Calculated properties

TaNb₅ (F-43m) | RPA@r2SCAN | formation energy 0.14 eV per atom
MgCdGa₇ (Imm2) | SevenNet-l3i5 (machine-learned potential) (remark: doubtful: it relaxed to a cell whose proportions differ from the given one's by over 8%) | formation energy -0.01 eV per atom
In₄PAsSb₂ (P3m1) | MACE-MPA-0 (machine-learned potential) | formation energy -0.15 eV per atom
SrCa₄S₅ (C2/m) | r2SCAN+D3(BJ) | formation energy -2.56 eV per atom
SnGeO4 (Pmmm) | TPSS (remark: doubtful: it includes the strain energy of another functional's geometry) | formation energy -1.66 eV per atom
CaRuCuSi₂ (I-4m2) | DFT-PBEsol | formation energy -0.54 eV per atom
Rb3NbSeSTe2 (Cm) | r2SCAN+rVV10 | formation energy -1.19 eV per atom
Ba₃LaS₄ (P2/c) | PET-MAD-S 1.6 (machine-learned potential) | formation energy -2.44 eV per atom
Ba2AgCu (R3m) | AM05 | formation energy -0.04 eV per atom
Y3C2 (R-3m) | AM05 (remark: doubtful: it includes the strain energy of another functional's geometry) | formation energy -0.32 eV per atom
Na₄BaAs₂ (R-3m) | PET-OMAD-S+D3(BJ) (machine-learned potential) | formation energy -0.62 eV per atom
Ba₃SrPt₄In₈ (Cm) | SevenNet-l3i5 (machine-learned potential) | formation energy -0.67 eV per atom